Computed values

Within r2SCAN-D4//ωB97X-D3(BJ), the gas-phase ligand exchange Pt(acac)2 + Zn(C2H5)2 → Pt(C2H5)(acac) + Zn(C2H5)(acac) (acac: acetylacetonate) (remark: not checked against measurements; a species has a lower, rearranged form) is found to have an enthalpy of reaction at 298 K of -23.9 kJ mol⁻¹.
An O–P defect pair (O$_\text{i}$–P$_\text{Si}$) in 4H-SiC (4H polytype, charge 0, spin 1/2, on the hexagonal site of Si, about Cs symmetry, nucleus: C with 1 P at 1.83 Å and 3 Si at 1.84 to 1.90 Å, 1.83 Å from the atom with the most spin) was studied in DFT-HSE06 (remark: this charge is never the stable one), where its ¹³C isotropic hyperfine parameter a$_{iso}$ equals 65.8 MHz, its anisotropic ¹³C HFC A$_{aniso}$ (A∥ = A$_{iso}$ + 2A_aniso) equals 5.94 MHz, its Voronoi spin population of the atom equals 0.072 electrons, its s-orbital spin population in the atom's PAW sphere equals 0.010 electrons and its local p-channel spin population (PAW-sphere projection) equals 0.029 electrons.
Within RPBE//rev-vdW-DF2, AlH3(N(CH3)3) adsorbed on Al/Sc-terminated Al3Sc(111) precovered with 16.4 Al per nm² (1.16 nm² cell) (remark: the same calculation in rev-vdW-DF2 missed its lab check on clean surfaces; the surface itself rearranges) is found to have an energy of adsorption (negative = exothermic) of -0.49 eV.
La on Hf's site in a stack of monoclinic HfO$_{2}$(010) between TiN(001) electrodes (2.8 Å from the electrode's outer plane at interface 1, at a site bonded to 7 O, 9.4×10¹³ per cm²) was studied in DFT-r2SCAN (remark: one site in one model; not checked against measurements), where its formation energy E$_{form}$ at the metal electrode's Fermi level (chemical potentials from dhcp La and hcp Hf) equals -0.11 eV.
Within optB88-vdW//rev-vdW-DF2, the reaction CH2OH* → CH2* + OH* on Ru(10-15) (remark: the same calculation in rev-vdW-DF2 missed its lab check) is found to have an E$_{TS}$ − E$_{IS}$, with the adsorbed reactant as initial state of 0.51 eV.
dissociative electron attachment to gas-phase CFI yielding F⁻ and CI was studied in PBE0-D3(BJ)//ωB97X-D3(BJ) (remark: not checked against measurements), where its thermochemical threshold E$_{th}$(0 K) equals 1.68 eV.
the aqueous cleavage of the Si-Si bond of SiH2(SiH3)-SiH3 (a cluster model of silicon) by HF (3 further explicit waters, etchant at 1 mol/L, direct path with no adduct) was studied in ωB97M-V/SMD//B3LYP-D4 (remark: this method missed its lab check), where its gas-phase electronic contribution to ΔG‡ at 25 °C equals 114.1 kJ mol⁻¹, its continuum solvation term of the activation Gibbs energy ΔG‡ at 25 °C equals -45.8 kJ mol⁻¹, its zero-point component ΔE$_{ZPE}$ of the Gibbs activation energy at 25 °C equals -7.1 kJ mol⁻¹, its thermal enthalpy contribution to ΔG‡ at 25 °C equals 4.3 kJ mol⁻¹ and its entropy term (-TΔS) of the free energy barrier at 25 °C equals 38.3 kJ mol⁻¹.
Within ωB97M-V//ωB97X-D3(BJ), the gas-phase dissociation Mo(allyl)3⁺ → Mo(allyl)2 + allyl⁺ (remark: not checked against measurements; a ground state's spin is unsure) is found to have a dissociation energy at 0 K of 4.32 eV.
Within r2SCAN+rVV10, the reaction Hf(NMe2)4 → C8H23HfN4* + H* (by C-H scission, on the surface's metal atoms; Hf(NMe2)4 = tetrakis(dimethylamido)hafnium) at a full inhibitor layer of butanethiol (bound by BuSH → C4H9S* + ½ H2; 5.6 per nm²) on bare TiN(100) (1.78 nm² cell) (remark: not checked against measurements; from a constrained structure, not a true saddle; the inhibitors move aside, over an unknown barrier; the reference layer relaxed to a lower form) is found to have a transition-state energy relative to the separated reactants of 4.96 eV and a transition-state energy difference between the inhibited and uninhibited surfaces (inhibited − uninhibited, each at its best site) of 7.03 eV.
A C atom (bonded to 3 H and C; one of 2 alike) of intact adsorbed acetylacetone (enol) on monoclinic HfO$_{2}$ ($\bar{1}$11) surface after fluorination (18.3 × 10¹⁴ F atoms/cm²) (coverage 0.76 per nm²) was studied in r2SCAN on r2SCAN+rVV10 geometries (remark: the surface is metastable, as it has a lower form; a bond of the surface opens), where its Bader atomic charge q(C) in the electronic ground state equals -0.03 e, its Q$_{Bader}$ of C (final state, incl. core-hole charge) equals -1.12 e, its extra electrons in the adsorbate's Bader volumes with the core hole relative to the ground state (overestimate of charge transfer) equals 0.10 and its full span of initial-state C 1s XPS shifts within the set of like atoms (highest − lowest) equals 0.13 eV.
indium- and tantalum-doped TiO$_{2}$ anatase (4 In and 4 Ta in place of titanium in 8 formula units) (lowest arrangement found, stress-free, space group P2/c) was studied in r2SCAN+rVV10 (remark: not checked against measurements), where its mean bond distance around In equals 2.145 Å, its minimum first-shell bond length R$_{min}$ of In equals 2.128 Å, its effective number of nearest neighbors around In equals 6, its max. In displacement from ideal site equals 0.01 Å, its mean bond distance around Ta equals 1.981 Å and its minimum first-shell bond length R$_{min}$ of Ta equals 1.922 Å.
the reaction CH2OH* → HCHO* + H* on Pt(111) was studied in optB88-vdW//rev-vdW-DF2 (remark: the same calculation in rev-vdW-DF2 missed its lab check), where its E$_{TS}$ − E$_{IS}$, with the adsorbed reactant as initial state equals 0.80 eV.
La,Al-codoped polar orthorhombic (Pca2_1) Hf$_{0.5}$Zr$_{0.5}$O$_{2}$ with La on 6.25% and Al on 6.25% of the cation sites and compensating vacancies on 3.12% of the O sites (stress-free, one quasi-random Hf14Zr14La2Al2O62 cell, single domain, axis 1 the long one and 3 along the polarization as counted from fluorite) was studied in DFT-r2SCAN (remark: not checked against measurements; the polar phase is strongly distorted), where its piezoelectric modulus e$_{33}$ equals -1.48 C m⁻², its piezoelectric modulus e$_{31}$ equals -0.81 C m⁻², its piezoelectric modulus e$_{32}$ equals -1.73 C m⁻², its piezoelectric modulus e$_{15}$ equals -0.16 C m⁻² and its piezoelectric modulus e$_{24}$ equals 0.89 C m⁻².
Within ωB97M-V/C-PCM//B3LYP-D4 with no outer waters, [Ru(H$_{2}$O)$_{6}$]³⁺(aq) + C$_{3}$H$_{6}$NO$_{2}$⁻(aq) ⇌ [Ru(C$_{3}$H$_{6}$NO$_{2}$)(H$_{2}$O)$_{4}$]²⁺(aq) + 2 H$_{2}$O (ligand, in any protonation state: β-alaninate) (remark: the same calculation in ωB97M-V/SMD missed its lab check) is found to have a log K for binding at 25 °C of 40.2.
Within DFT-r2SCAN, an O atom (bonded to 3 In and 1 Ga; 2.96 Å from the defect) at an O vacancy (charge +2; the missing O was bonded to 3 In and 1 Ga; nearest metals In at 2.1 Å, In at 2.5 Å, In at 2.5 Å, Ga at 2.8 Å and Ga at 3.7 Å) in amorphous In-Ga-Zn oxide (In:Ga:Zn = 3:2:1) (remark: such values missed their lab check; a learned potential made the glass) is found to have a NQCC C_Q for ¹⁷O of 2.64 MHz and a η$_{Q}$ of 0.46.
Within DFT (LDA), w-AlN:Y with Y at 8.33% of cation sites ((0001) film at -3% biaxial strain, one quasi-random Al44Y4N48 cell, single domain) (remark: not checked against measurements) is found to have a piezoelectric modulus e$_{33}$ of 1.25 C m⁻², a piezoelectric modulus e$_{31}$ of -0.84 C m⁻², a piezoelectric modulus e$_{15}$ of -0.64 C m⁻² and an e31,f piezoelectric coefficient of a substrate-clamped film of -1.26 C m⁻².
Interstitial Ni in α-Al2O3 [R-3c] (in its lowest form at each charge) was studied in DFT-r2SCAN (remark: the supercell may bias an open shell's anisotropy; not checked against measurements), where its change in formation energy per unit tensile biaxial strain in the (001) plane for charge state +2 with the Fermi level at the valence band maximum equals 19 meV/% and its linear coefficient of E$_{f}$(ε) for uniaxial stress in the [100] direction, ε > 0 in tension, charge state +2, ε$_{F}$ at the VBM equals 7 meV/%.
HF$_{2}$⁻ attack on Si(SiH$_{3}$)$_{3}$-H (a cluster representing silicon) with Si–H cleavage in water (3 further explicit waters, etchant at 1 mol/L, associative path) was studied in PBE0-D3(BJ)/SMD//B3LYP-D4 (remark: this method missed its lab check), where its G$_{rel}$ of the reactant complex (RC) at 25 °C, with the infinitely separated reactants set to zero equals 29.2 kJ mol⁻¹, its Gibbs free energy of the first transition state (Si-F bond formation and 2 H transfers) relative to the separated reactants at 25 °C equals 74.1 kJ mol⁻¹, its free energy of the adduct intermediate relative to the isolated reactants at 25 °C equals 66.7 kJ mol⁻¹, its relative Gibbs energy of TS2 (Si-H cleavage and H transfer, 25 °C, separated reactants = 0) equals 85.9 kJ mol⁻¹ and its relative free energy of the product complex (PC) at 25 °C, with the sum of the isolated reactants set to zero equals -6.9 kJ mol⁻¹.
the dissociation of adsorbed MoOI$_{4}$ into adsorbed MoOI$_{3}$ and I on Mo(321) was studied in rev-vdW-DF2, where its Mo–I distance in the transition state, breaking bond equals 3.28 Å, its rigid-slab imaginary frequency at the first-order saddle point, given as a positive number equals 20 cm⁻¹, its net atomic Bader charges summed over the adsorbate in the transition state equals -1.74 e and its zero-point vibrational energy correction to the forward reaction barrier equals 0.00 eV.
Within DFT-HSE06, N_O with added H near the a-HfO$_{2}$/a-InGaZn$_{4}$O$_{7}$ interface (6.7 Å into the amorphous InGaZn4O7 from interface 1) (remark: one site in one model; the passivant doesn't stay bonded at the defect; its depth differs with its charge; this method missed its lab check) is found to have a Fermi-contact term A$_{iso}$ for N-14, atom of highest spin density, q = +3 of 32.3 MHz.
Within r2SCAN+rVV10, wurtzite Al$_{0.75}$Sc$_{0.25}$N co-doped with Zn (8.33% of cation sites) and Ti (8.33% of cation sites) (stress-free, one quasi-random Al28Sc12Ti4Zn4N48 cell) (remark: this method missed its lab check) is found to have an electromechanical coupling coefficient k_t² of 17.5 %.
Hf$_{0.5}$Zr$_{0.5}$O$_{2}$:Mn (Pca2₁, 3.12% cation-site substitution, 1.56% of O sites vacant for charge balance) (stress-free, one quasi-random Zr16Hf15MnO63 cell) was studied in DFT-r2SCAN (remark: not checked against measurements), where its bulk modulus (Voigt–Reuss–Hill average) equals 207 GPa and its shear modulus (Voigt–Reuss–Hill average) equals 105 GPa.
Within r2SCAN+rVV10, antipolar orthorhombic (Pbca) HfO2 with Sr on 3.12% of the cation sites and compensating vacancies on 1.56% of the O sites (clamped to the polar phase's (111) plane at -2% biaxial strain, in its own lowest orientation, one quasi-random Hf31SrO63 cell) is found to have an effective coordination number around Sr of 6.1, a mean bond length around Sr of 2.432 Å, an effective coordination number around Hf of 6.7, a mean bond length around Hf of 2.117 Å, an effective coordination number around O of 3.4 and a mean bond length around O of 2.118 Å.
Within r2SCAN on r2SCAN+rVV10 geometries, reacted EtCOOH (inserted into a surface Si-Si bond) on Si(100)-(2×1) slab with one OH at the same end of every dimer in a row and one H at the opposite end (coverage 0.85 per nm²) (remark: other products may be lower) is found to have a change in vacuum level on adsorption (after minus before) of -0.27 eV.
Within HSE06 on r2SCAN+rVV10 geometries, Sc-substituted Pbca Hf$_{0.5}$Zr$_{0.5}$O$_{2}$ (antipolar orthorhombic), Sc/(all cations) = 6.25%, compensating O vacancy site fraction = 1.56% (clamped to the polar phase's (111) plane at 0% biaxial strain, in its own lowest orientation, one quasi-random Hf15Zr15Sc2O63 cell) (remark: not checked against measurements) is found to have an energy relative to the polar orthorhombic Pca2_1 film of -8.2 meV per formula unit.
Within DFT (LDA), w-Al$_{0.67}$Sc$_{0.33}$N:Ga with Ga at 16.7% of cation sites ((0001) film at +2% biaxial strain, one quasi-random Al24Sc16Ga8N48 cell, uniform polarization reversal through the layered hexagonal structure) (remark: not checked against measurements) is found to have an energy barrier for polarization reversal of 114.8 meV per formula unit and an end-point energy difference of the switching path (final minus initial) at fixed dopant arrangement of 2.9 meV per formula unit.
Within HSE06 on r2SCAN+rVV10 geometries, wurtzite AlN, 180° DW, (11$\bar{2}$0) wall plane, V_Al at the wall (the armchair inversion boundary, charge -3, one defect per 107 Å² of wall, wall moving held flat) (remark: not checked against measurements) is found to have a domain-wall motion barrier without the defect, for the same wall area of 2.017 eV.
A C atom (bonded to 3 H and C) of intact adsorbed EtCOOH on clean Si-Co-Si trilayer-terminated CoSi$_{2}$(111) (coverage 0.91 per nm²) was studied in r2SCAN on r2SCAN+rVV10 geometries (remark: at best metastable, as a reacted form is lower; the hole is probably overscreened in this small cell; a charge-transfer final state, so the main line may lie higher), where its Q$_{Bader}$ of C (final state, incl. core-hole charge) equals -1.11 e and its extra electrons in the adsorbate's Bader volumes with the core hole relative to the ground state (overestimate of charge transfer) equals 0.41.
the decomposition of adsorbed CuO(Me-amd) to adsorbed Cu(Me-amd) and adsorbed O on copper (111) (Me-amd: N,N'-dimethylacetamidinate) was studied in RPBE//rev-vdW-DF2 (remark: this method puts whole depositions too far uphill), where its energy change of the surface reaction, each species adsorbed on its own equals 0.58 eV.
F atom loss from gaseous CF$_{3}$CO upon electron attachment, with rearrangement of the CF$_{2}$CO⁻ fragment (parent molecule: trifluoroacetyl radical) was studied in B2GP-PLYP-D3(BJ)//ωB97X-D3(BJ) (remark: not checked against measurements), where its thermochemical threshold E$_{th}$(0 K) equals 2.54 eV.
Within rev-vdW-DF2, Al(CH$_{3}$)$_{3}$ adsorbed on the Al-terminated (100) face of RuAl after preadsorption of 6.5 CH$_{3}$ species per nm² (1.07 nm² cell) is found to have a minimum bond length from adsorbed-species carbon to surface aluminum of 2.45 Å and a maximum Al-C bond length within the adsorbate of 2.01 Å.
Within PBE0-D3(BJ)//ωB97X-D3(BJ), gaseous FeI2(CO) (name: carbonyldiiodoiron) (remark: not checked against measurements; probably a little low, as the bonds to iodine come out too short) is found to have a vertical electron affinity (VEA) of 2.11 eV and a vertical detachment energy of the anion of 3.19 eV.